Computed values

With SevenNet-0 (machine-learned potential), we obtain for a neutral Sn-on-Ge antisite in SnGe in R-3m (28-atom cell, Sn-rich) an E_form of 0.13 eV.

Calculations on a (001)-oriented Zintl phase NaTl surface (11.2 Å thick) with PBEsol yield a surface energy per unit area of 0.41 J/m².

Calculations on mercury at the zinc position in B2 YZn (substitution level 1/16) with optB88-vdW (remark: doubtful: it includes the strain energy of another functional's geometry) yield an energy of substitution of -0.29 eV.

Calculations on Al2InN4Sc in Pm, No. 6 with r2SCAN (remark: doubtful) yield a reciprocal of the direction-averaged inverse hole effective mass of 3.780 m_0.

Calculations on a (010) slab of löllingite (As2Fe) (17.6 Å thick) with PBEsol (remark: doubtful) yield a calculated electronic band gap of 0.00 eV. Experimentally, bulk As2Fe (marcasite/loellingite type, Pnnm) has a band gap of 0.2 eV (300 to 550 K, thermal gap, from slope Eg/2kT, resistivity vs temperature).

Calculations on a (100)-oriented In2S2Se surface in C2, No. 5 (4.9 Å thick) with r²SCAN+D3(BJ) yield a calculated minimum direct band gap of 1.288 eV.

With LDA, we obtain for arsenic at the carbon position (site 6 of 6) in C2SiTi in P3m1, No. 156 (substitution level 1/24) (remark: doubtful: it includes the strain energy of another functional's geometry) an energy of substitution of 1.87 eV.

Calculations on a (001)-oriented rutile CoF2 surface (6.4 Å thick) with PBEsol yield a maximum local spin moment of 2.650 μB.